{"formula": "amorphous InGaZnO_x (In/Ga/Zn molar ratio 1/3/6)", "case": "Zn atom (neighbours O at 1.94, 1.94, 2.02 and 2.27 Å; nearest metal Ga at 3.01 Å; 4.87 Å from the defect) at an O vacancy (charge +1; the missing O was bonded to 1 Ga and 2 Zn; nearest metals Zn at 1.6 Å, Ga at 1.8 Å, Zn at 2.4 Å, Zn at 2.6 Å and Ga at 2.8 Å)", "xc": "LAK on r2SCAN geometries", "remark": "not checked against measurements; a learned potential made the glass; the isotropic part lacks core polarization; this form is never the stable one in HSE06", "isotropic ⁶⁷Zn hyperfine coupling [MHz]": 7.6, "principal ⁶⁷Zn hyperfine value (smallest in size) [MHz]": 6.4, "principal ⁶⁷Zn hyperfine value (middle in size) [MHz]": 7.4, "principal ⁶⁷Zn hyperfine value (largest in size) [MHz]": 8.9}